Crystal	Space group	Case	Method	Work function [eV]
Cu2Co(100) slab	#139	film 3.7 angstroms in thickness	PBEsol	4.54